initially bare monoclinic HfO2(-111), after adding 10.7 HF per nm², one impact of a neutral 50 eV Ar atom, incident at 90° to the surface plane, undeflected path 1.26 Å from H and 1.79 Å from F, respectively 0.3 and 0.2 Å beneath the highest host atom, depth positive below that atom, target temperature 0 K | r2SCAN molecular dynamics (remark: the total energy wasn't well conserved; one trajectory, not a mean) | potential energy change at 170.5 fs: 18.54 eV | potential energy change at 291.7 fs: 17.01 eV